DFT results

PBEsol+SOC gives CuSnU [P6_3/mmc] (+1% equibiaxial strain in (0001)) a net magnetic moment μ of 0.8 μB/atom.